Simulation summary

| Compound | System | Method | Remark | Transition-state energy relative to that on the clean surface, both referenced to the gas phase [eV] |
|---|---|---|---|---|
| reaction Co(Me-amd)2* + H* → Co(Me-amd)* + HMe-amd* on Si-terminated CoSi2(111) precovered with 8.1 H per nm² | 1.49 nm² cell, HMe-amd: N,N'-dimethylacetamidine, Me-amd: N,N'-dimethylacetamidinate | RPBE//rev-vdW-DF2 | the layer has a lower arrangement that the search missed; the clean surface's cell may differ in width | 0.47 |
| reaction RhCp(CO)2* → Rh(CO)2* + (Cp)* on Rh(111) precovered with 7.6 CO per nm² | 1.57 nm² cell | r2SCAN+rVV10//rev-vdW-DF2 | the same calculation in rev-vdW-DF2 missed its lab check on clean surfaces' barriers; DFT didn't follow the whole path; the slab's lower magnetic state isn't used; the clean surface's value is doubtful; it binds differently on the clean surface | 1.18 |
| dissociation of adsorbed Ir(hfac)(CO)$_2$ into adsorbed Ir(CF$_3$C(O)CC(CF$_3$)O)(CO)$_2$ and adsorbed H on Ir(111) carrying 11.2 preadsorbed Al atoms per nm² | 1.61 nm² cell, hfac: hexafluoroacetylacetonate | r2SCAN+rVV10//rev-vdW-DF2 | the same calculation in rev-vdW-DF2 missed its lab check on clean surfaces' barriers; the surface itself rearranges; the layer rearranges into a higher form than its reference, and a lower one may exist; the search may have missed a lower arrangement of the layer; only an estimate, as no saddle converged; it binds differently on the clean surface; further bonds break past the saddle | -1.38 |
| the reaction SiCl4* → SiCl3* + Cl* on Co/Si-terminated CoSi(100) precovered with 3.4 PF3 per nm² | 1.17 nm² cell | RPBE//rev-vdW-DF2 | DFT didn't follow the whole path | 0.52 |
| the reaction Sc(Me-amd)Cp2* → ScCp2* + Me-amd* on Al/Sc-terminated Al3Sc(111) precovered with 2.0 (Cp) per nm² | 2.03 nm² cell, Me-amd: N,N'-dimethylacetamidinate | optB88-vdW//rev-vdW-DF2 | the same calculation in rev-vdW-DF2 missed its lab check on clean surfaces' barriers; the barrier may be too high, as the path starts above the reactants' lowest state; the layer rearranges into a higher form than its reference, and a lower one may exist; DFT didn't follow the whole path; the clean surface's value is doubtful; it binds differently on the clean surface | 2.39 |
| the reaction Si2H6* + Cl* → SiH3SiH2* + HCl* on Si-terminated tetragonal MoSi2(112) precovered with 8.1 Cl per nm² | 1.24 nm² cell | RPBE//rev-vdW-DF2 | the layer has a lower arrangement that the search missed; the barrier may be too high, as the path starts above the reactants' lowest state; the surface itself rearranges; the layer rearranges into a higher form than its reference, and a lower one may exist; may include a further rebuilding of the surface | 2.59 |
| reaction SiHCl3* → SiHCl2* + Cl* on Si-terminated PtSi(011) (axes b < a < c) precovered with 6.3 Cl per nm² | 1.58 nm² cell | rev-vdW-DF2 | this method missed its lab check on clean surfaces' barriers; the barrier may be too high, as the path starts above the reactants' lowest state; the surface itself rearranges; the clean surface's value is doubtful; it binds differently on the clean surface | 1.89 |
| dissociation of adsorbed H$_2$O into adsorbed OH and H on Ru(10$\bar{1}$5) at an EtCp precoverage of 1.8 nm⁻² | 1.69 nm² cell | RPBE//rev-vdW-DF2 | the clean surface's cell may differ in width | 0.29 |
| reaction H2* + Cl* → HCl* + H* on Ru/Si-terminated CsCl-type RuSi(110) precovered with 8.2 Cl per nm² | 0.97 nm² cell | RPBE//rev-vdW-DF2 | the layer has a lower arrangement that the search missed; the surface itself rearranges; the layer rearranges into a higher form than its reference, and a lower one may exist; the search may have missed a lower arrangement of the layer; it binds differently on the clean surface | 1.53 |
| elementary step SiH$_3$CH$_3$* → CH$_3$* + SiH$_3$* on NiSi(111) (Ni/Si termination) precovered with 1.9 acetylacetonate per nm² | 1.54 nm² cell, acac: acetylacetonate | rev-vdW-DF2 | this method missed its lab check on clean surfaces' barriers; the clean surface was searched harder than the layer; only an estimate, as no saddle converged; the clean surface's cell may differ in width; it binds differently on the clean surface | 0.22 |
| dissociation of adsorbed Si$_2$Cl$_6$ into adsorbed SiCl$_2$SiCl$_3$ and Cl on the F-covered, Si-terminated NbSi$_2$(10$\bar{1}$2) surface (13.7 F nm⁻²) | 1.53 nm² cell | r2SCAN+rVV10//rev-vdW-DF2 | the same calculation in rev-vdW-DF2 missed its lab check on clean surfaces' barriers; the surface itself rearranges; may include a further rebuilding of the surface; it binds differently on the clean surface | 1.80 |
| reaction CH3* → CH2* + H* on Al-terminated γ-TiAl(110) precovered with 10.2 CH3 per nm² | 1.37 nm² cell | RPBE//rev-vdW-DF2 | the layer has a lower arrangement that the search missed; the surface itself rearranges; counts from the reactant's rearranged layer; the top may be too high, as its layer is in a higher form than the reactant's; may include a further rebuilding of the surface | 0.30 |
| the reaction CH3OH* → CH3O* + H* on Mo(321) precovered with 2.4 (Cp) per nm² | 1.67 nm² cell | r2SCAN+rVV10//rev-vdW-DF2 | the same calculation in rev-vdW-DF2 missed its lab check on clean surfaces' barriers; the layer has a lower arrangement that the search missed; the clean surface's cell may differ in width | 0.35 |
| elementary step AlI$_3$* → AlI$_2$* + I* on IrAl(110) (Al/Ir termination, Ir precoverage 15.6 nm⁻²) | 1.02 nm² cell | optB88-vdW//rev-vdW-DF2 | the same calculation in rev-vdW-DF2 missed its lab check on clean surfaces' barriers; the clean surface's value is doubtful | -0.16 |
| the reaction SiCl4* → SiCl3* + Cl* on Ni-terminated δ-Ni2Si(100) (axes b < a < c) precovered with 2.9 PF3 per nm² | 1.05 nm² cell | optB88-vdW//rev-vdW-DF2 | the same calculation in rev-vdW-DF2 missed its lab check on clean surfaces' barriers; the layer rearranges into a higher form than its reference, and a lower one may exist; the saddle is mainly another motion than the bond's breaking; the clean surface's value is doubtful | 0.20 |
| reaction SiHCl3* → SiCl3* + H* on Si-terminated C54-TiSi2(111) precovered with 3.9 (Cp) per nm² | 1.82 nm² cell | optB88-vdW//rev-vdW-DF2 | the same calculation in rev-vdW-DF2 missed its lab check on clean surfaces' barriers; the layer has a lower arrangement that the search missed; DFT didn't follow the whole path; the saddle is mainly another motion than the bond's breaking; the clean surface's cell may differ in width; the clean surface's value is doubtful; it binds differently on the clean surface | 1.58 |
| surface reaction Ta(CH$_3$)$_3$Cl$_2$* → Ta(CH$_2$)(CH$_3$)$_2$Cl$_2$* + H* over Si-terminated TaSi$_2$(10$\bar{1}$2) with a preadsorbed H density of 13.8 per nm² | 1.53 nm² cell | rev-vdW-DF2 | this method missed its lab check on clean surfaces' barriers; the surface itself rearranges; it binds differently on the clean surface | 2.00 |
| Si$_3$H$_8$* + I* → SiH$_3$SiH$_2$SiH$_2$* + HI* on Si-terminated Mo$_3$Si(110) with an I precoverage of 5.9 per nm² | 1.35 nm² cell | RPBE//rev-vdW-DF2 | the layer rearranges into a higher form than its reference, and a lower one may exist; it binds differently on the clean surface | 4.12 |
| surface reaction AlH(CH$_3$)$_2$(a) → Al(CH$_3$)$_2$(a) + H(a) on the Al termination of θ-CuAl$_2$(001) in the presence of preadsorbed I (6.8 atoms per nm²) | 1.46 nm² cell | RPBE//rev-vdW-DF2 | the surface itself rearranges; the layer rearranges into a higher form than its reference, and a lower one may exist; it binds differently on the clean surface | 1.17 |
| surface reaction SiH$_3$Cl_ad → SiH$_2$Cl_ad + H_ad on Si-terminated WSi$_2$(112) (tetragonal phase) in the presence of 8.0 coadsorbed Cl per nm² | 1.24 nm² cell | rev-vdW-DF2 | this method missed its lab check on clean surfaces' barriers; the layer has a lower arrangement that the search missed; the surface itself rearranges; the layer rearranges into a higher form than its reference, and a lower one may exist; may include a further rebuilding of the surface; the clean surface's value is doubtful; it binds differently on the clean surface | 1.12 |
| the reaction Al(CH3)2Cl* → Al(CH3)2* + Cl* on Al-terminated RuAl(100) precovered with 1.9 chd per nm² | 1.61 nm² cell, chd: 1,3-cyclohexadiene | RPBE//rev-vdW-DF2 | the clean surface's cell may differ in width | 0.42 |
| Ta(CH$_3$)$_3$Cl$_2$* + H* → Ta(CH$_3$)$_2$Cl$_2$* + CH$_4$* on Al-terminated Al$_3$Ta(110) with a H precoverage of 17.2 per nm² | 1.4 nm² cell | RPBE//rev-vdW-DF2 | the barrier may be too high, as the path starts above the reactants' lowest state; the surface itself rearranges; the layer rearranges into a higher form than its reference, and a lower one may exist; the search may have missed a lower arrangement of the layer; may include a further rebuilding of the surface; the clean surface was searched harder than the layer; it binds differently on the clean surface | 1.67 |